Simulation summary

* Au3In2Bi in C2/m, (010) surface, 8.1 Å film: PBEsol+D3(BJ) work function Φ 4.28 eV
* Ga₂NP in No. 156, (11-20) slab, 7.1 Å thick film: PBE electron affinity 4.31 eV
* cubic Ag₂O, (111) slab, 5.6 Å thick film: PBE+D3(BJ) E_vac − E_VBM 5.23 eV
* WMo3S8 in Pmm2, neutral Mo interstitial, 24-atom cell: optB86b-vdW maximum site-projected spin moment 0.001 μ_B
* CoNi₂O₃ (cobalt nickel oxide) in No. 164, (10-10) slab, 5.0 Å thick film: PBEsol specific surface energy 0.04 J m-2
* Cd3ZnTeSe3 in R3m: PBE energy of mixing ΔE_mix (reference states: Cd₃ZnTe₄ and Cd₃ZnSe₄, both in space group P-43m) 11.98 meV/atom, hole effective mass mh* harmonically averaged over directions 0.160 m_e
* rock-salt TiN in Fm-3m, (110) surface, 4.5 Å film: WC (remark: doubtful: it includes the strain energy of another functional's geometry) specific surface energy 3.11 J m-2
* ordered WS₀.₅Se₁.₅ in No. 26: optB88-vdW calculated minimum vertical band gap 1.300 eV
* SiGeN₂O in No. 4: MACE-MPA-0 (machine-learned potential) Debye temperature from elastic constants 605.7 K
* Fe₆Co₄NiPt intermetallic in No. 12: r²SCAN (remark: doubtful: it includes the strain energy of another functional's geometry) energy of mixing ΔE_mix (reference states: Fe₃Co₂Ni and Fe₃Co₂Pt, both in space group Cmmm) 0.451 meV/atom
* Ag₃CuI₄ (silver copper iodide) in No. 215: PBE+D3 formation energy per atom -0.38 eV per atom
* ordered GaP₀.₅Sb₀.₅ in No. 31, (110) slab, 10.7 Å thick film: MS2 E_vac − E_VBM 5.03 eV